When Sn2InAgBa in Imm2 is calculated with hybrid DFT (HSE06), the atomic volume is 28.8 A^3/atom.
When Mo3VTa2 in P4/mmm is calculated with PET-OMat-S (machine-learned potential), the bulk modulus is 219 GPa.